According to optB88-vdW, 1T-SnSe2 has a c33 of 27.68 GPa, a c44 of 8.83 GPa and an isotropic Poisson ratio (VRH) of 0.272.
According to PBEsol, tetragonal BaPbZr2O6 in P4/mmm (+0.8% strain applied along the [001] axis) has an atomic volume of 14.5 Å^3/atom.
According to PBEsol, trigonal Sn2Pb3Si3 in P3m1 has a mean density of states in a window of roughly ±0.2 eV centred on EF of 0.423 states/eV per atom.
Experimentally, SiC (3C, F-43m) at ambient pressure has a band gap of 2.39 eV. At the GW (G₀W₀@PBEsol) level, 3C-SiC (under an applied pressure of 6 GPa) shows a theoretical bandgap energy of 2.23 eV.
According to PBE, rhombohedral Pb5Zr3Ti2O15 in R3m (under biaxial strain of +2.4% in the (0001) plane, other dimensions fixed) (remark: doubtful) has a hole effective mass (harmonic mean over directions) of 0.987 mₑ.
According to GLLB-SC, monoclinic ordered In0.25Ga0.75Se in Cm has an average electron effective mass of 0.14 mₑ.
According to HSE06@PBE, tetragonal MgGa2GeN4 in I-4 (-0.75% (001) biaxial strain) has a theoretical bandgap energy of 3.30 eV.
At the PBE level, orthorhombic CdInAlO4 in Imma (-2.4% (001) biaxial strain) (remark: doubtful) shows a hole effective mass (harmonic mean over directions) of 1.387 mₑ.
According to MS2, an isolated sheet of Bi5SbSeTe8 (strained -1% along both in-plane axes) has an electron affinity (EA) of 4.32 eV.
According to PET-OMat-S (machine-learned potential), trigonal ZrTiVN3 in P3m1 has a VRH shear modulus G of 126.6 GPa, a VRH-averaged elastic modulus E of 323.9 GPa, a c11 of 382.9 GPa, a c12 of 137.6 GPa, a c13 of 195.1 GPa and a c33 of 389.6 GPa.
According to PBE, monoclinic NbTi3O8 in P2/m (remark: doubtful) has a mean density of states in a window of roughly ±0.4 eV centred on EF of 0.344 states/eV per atom.
According to LDA, monoclinic MnCoAs4 in P2/m (-1% (001) biaxial strain) has a net spin moment of 0.12 μB/atom.